Q: What does G0W0 from r²SCAN give for NaCdPO4 in Pnma (gap: G0W0)?
A: The calculated minimum direct G0W0 band gap without excitonic effects is 6.17 eV.

Task: estimate the G0W0 from r²SCAN result for LiDy2TaO6 in P21/c (gap: G0W0) (remark: 4f levels left out).
Answer: calculated minimum direct G0W0 band gap without excitonic effects 6.53 eV

Task: estimate the G0W0 from r²SCAN result for (C2H6)(CH4)(HCl)2(PBrF2) in P-1.
Answer: calculated minimum direct G0W0 band gap without excitonic effects 8.73 eV